formula; space group; case; theory; remark; result; lab value
hexagonal InNi3; -; biaxially strained by +3% in the (0001) plane; DFT (PBEsol); -; "average DOS within approximately ±0.2 eV of the Fermi level 1.088 states/eV per atom; degree of spin polarisation around EF -32.53 %; largest single-site spin moment (m_max) 0.164 μ_B; strain energy 17.93 meV per atom; average in-plane stress (tensile positive) 7.339 GPa"; -
hexagonal Fe2LaSi; P63/mmc, #194; -; r²SCAN+SOC; -; "average DOS within approximately ±0.2 eV of the Fermi level 0.892 states/eV per atom; largest single-site spin moment (m_max) 1.991 μ_B; maximum absolute site-resolved orbital moment m_orb 0.033 μ_B"; -
trigonal GaAl2Fe3; P-3m1, #164; -; r2SCAN meta-GGA; -; "average DOS within approximately ±0.2 eV of the Fermi level 0.757 states/eV per atom; degree of spin polarisation around EF -53.87 %; largest single-site spin moment (m_max) 2.372 μ_B"; -
orthorhombic IrW; Cmmm, #65; -; MGGAC; -; "average DOS within approximately ±0.2 eV of the Fermi level 0.707 states/eV per atom; average Fermi velocity 4.068 10⁵ m/s"; -
cubic NiZr3; Pm-3n, #223; -; DFT-LDA; -; average DOS within approximately ±0.2 eV of the Fermi level 1.336 states/eV per atom; -
PtNi2CuRu4; P4mm; -; HSE06 hybrid DFT; -; "average DOS within approximately ±0.2 eV of the Fermi level 0.787 states/eV per atom; Voigt–Reuss–Hill shear modulus 121.2 GPa; E_Hill 316.7 GPa; C11 419.0 GPa; C12 222.5 GPa; C13 215.1 GPa"; -
cubic AlCr4Mo; F-43m, #216; uniaxial [110] strain of +1.5%, laterally clamped; HSE06 hybrid DFT; -; "average DOS within approximately ±0.2 eV of the Fermi level 0.399 states/eV per atom; strain energy 3.621 meV per atom; σ_uniaxial (tensile > 0) 5.947 GPa"; -
monoclinic Ti3TaP4; C2, #5; 12 GPa; DFT (PBEsol); -; average DOS within approximately ±0.2 eV of the Fermi level 0.867 states/eV per atom; -
trigonal Ga2Pt2ScIn; P-3m1, #164; -; HSE06 hybrid DFT; -; average DOS within approximately ±0.2 eV of the Fermi level 0.326 states/eV per atom; -
tetragonal LaCaSe2; P4/mmm, #123; biaxially strained by -1.5% in the (001) plane; r2SCAN meta-GGA; -; "average DOS within approximately ±0.2 eV of the Fermi level 0.333 states/eV per atom; average Fermi velocity 7.251 10⁵ m/s; strain energy 6.684 meV per atom; average in-plane stress (tensile positive) -2.716 GPa"; -
orthorhombic NiPt2Fe3Mn2; Pmm2, #25; 6 GPa; DFT (PBEsol); "not the ground state; doubtful: it relaxed to a cell whose proportions differ from the given one's by over 8%"; "average DOS within approximately ±0.2 eV of the Fermi level 1.030 states/eV per atom; degree of spin polarisation around EF 15.68 %; largest single-site spin moment (m_max) 2.127 μ_B"; -
hexagonal Pd3V; P63/mmc, #194; -; DFT (PBEsol); -; "average DOS within approximately ±0.2 eV of the Fermi level 0.834 states/eV per atom; degree of spin polarisation around EF 52.97 %; largest single-site spin moment (m_max) 0.939 μ_B; magnetocrystalline anisotropy energy (positive for an easy axis) -0.096 meV per atom; E_MCA/V (easy axis positive) -1.089 MJ/m³; local orbital moment on the most magnetic species -0.002 μ_B"; -
cubic Ga7Ti; Fm-3m, #225; biaxially strained by +1% in the (001) plane, cell otherwise fixed; r2SCAN meta-GGA; -; "average DOS within approximately ±0.2 eV of the Fermi level 0.509 states/eV per atom; strain energy 1.861 meV per atom; average in-plane stress (tensile positive) 1.721 GPa"; -
trigonal PbTiScN; P-3m1, #164; -; TPSS; -; average DOS within approximately ±0.2 eV of the Fermi level 0.459 states/eV per atom; -
hexagonal PdPt2La3Mg3; P-62m, #189; -; HSEsol; -; average DOS within approximately ±0.2 eV of the Fermi level 0.616 states/eV per atom; -
tetragonal Ta3B2; P4/mbm, #127; uniaxial [100] strain of +1.5%, laterally clamped; r²SCAN-L; -; average DOS within approximately ±0.2 eV of the Fermi level 0.259 states/eV per atom; -
trigonal MnS2; P-3m1, #164; biaxially strained by +1.2% in the (0001) plane; DFT-LDA; -; "average DOS within approximately ±0.2 eV of the Fermi level 0.724 states/eV per atom; average Fermi velocity 3.012 10⁵ m/s; degree of spin polarisation around EF -37.35 %; largest single-site spin moment (m_max) 2.324 μ_B; magnetocrystalline anisotropy energy (positive for an easy axis) -0.072 meV per atom; E_MCA/V (easy axis positive) -0.763 MJ/m³"; unstrained MnS2 (pyrite, Pa-3): ordered moment = 5 μB (for Mn)
C54 TiGe2; -; +1% axial strain in the [100] direction; DFT (PBEsol); -; "average DOS within approximately ±0.2 eV of the Fermi level 0.355 states/eV per atom; strain energy 0.970 meV per atom; σ_uniaxial (tensile > 0) 2.111 GPa"; -
monoclinic NiIrZr2Ge4; Pm, #6; -; DFT (PBEsol); -; average DOS within approximately ±0.2 eV of the Fermi level 0.357 states/eV per atom; -
Ta8Co; I4/mmm; -2% biaxial strain in the (001) plane; r²SCAN+rVV10; -; "average DOS within approximately ±0.2 eV of the Fermi level 0.781 states/eV per atom; strain energy 13.01 meV per atom; average in-plane stress (tensile positive) -6.521 GPa"; -
AlB2-type ZrB2; -; uniaxial [1-100] strain of -3%, laterally clamped; DFT (PBEsol); -; "average DOS within approximately ±0.2 eV of the Fermi level 0.099 states/eV per atom; strain energy 17.59 meV per atom; σ_uniaxial (tensile > 0) -19.30 GPa"; -
tetragonal Au2NiPd3; P4/mmm, #123; using the Pd3NiCu2 cell parameters; MS0; -; "average DOS within approximately ±0.2 eV of the Fermi level 0.539 states/eV per atom; degree of spin polarisation around EF -36.19 %; largest single-site spin moment (m_max) 1.043 μ_B"; -
CrB-type NbB; Cmcm; -1% uniaxial strain along [100]; r2SCAN meta-GGA; -; "average DOS within approximately ±0.2 eV of the Fermi level 0.229 states/eV per atom; average Fermi velocity 6.232 10⁵ m/s; strain energy 1.546 meV per atom; σ_uniaxial (tensile > 0) -4.434 GPa"; -
orthorhombic WScO4; Cmmm, #65; -; r2SCAN meta-GGA; -; "average DOS within approximately ±0.2 eV of the Fermi level 0.274 states/eV per atom; Voigt–Reuss–Hill shear modulus 93.70 GPa; E_Hill 246.3 GPa; ν_VRH 0.314; polycrystalline longitudinal sound velocity 7.031 km s⁻¹; shear sound speed (polycrystalline) 3.659 km s⁻¹"; -
cubic Fe4TiMg; F-43m, #216; -0.5% axial strain in the [111] direction; DFT-LDA; -; "average DOS within approximately ±0.2 eV of the Fermi level 0.779 states/eV per atom; degree of spin polarisation around EF 2.26 %; largest single-site spin moment (m_max) 1.341 μ_B; magnetocrystalline anisotropy energy (positive for an easy axis) 0.001 meV per atom; E_MCA/V (easy axis positive) 0.007 MJ/m³; local orbital moment on the most magnetic species 0.037 μ_B"; -
Hf3S2Te4; P3m1; -; LAK; -; average DOS within approximately ±0.2 eV of the Fermi level 0.154 states/eV per atom; -
B20 CrGe; -; spin-parallel state; optB86b-vdW; -; "average DOS within approximately ±0.2 eV of the Fermi level 0.978 states/eV per atom; degree of spin polarisation around EF 35.21 %; largest single-site spin moment (m_max) 0.891 μ_B"; -
HfAlNbN3; P3m1; -; DFT (PBEsol); -; average DOS within approximately ±0.2 eV of the Fermi level 0.180 states/eV per atom; -
Au2PbGa2; P63/mmc; -; DFT-LDA; doubtful; average DOS within approximately ±0.2 eV of the Fermi level 0.343 states/eV per atom; -
Mn2CrSiS6; R3; on the lattice of Mn2CrGeS6; DFT (PBEsol); -; "average DOS within approximately ±0.2 eV of the Fermi level 0.493 states/eV per atom; degree of spin polarisation around EF -88.83 %; largest single-site spin moment (m_max) 2.473 μ_B"; -
rhombohedral Cd3Au2Sc2; R-3m, #166; biaxially strained by -3.6% in the (0001) plane, cell otherwise fixed; DFT (PBEsol); -; "average DOS within approximately ±0.2 eV of the Fermi level 0.387 states/eV per atom; strain energy 43.22 meV per atom; average in-plane stress (tensile positive) -10.33 GPa"; -
hexagonal IrBaO3; P63/mmc, #194; -; WC; -; average DOS within approximately ±0.2 eV of the Fermi level 0.476 states/eV per atom; -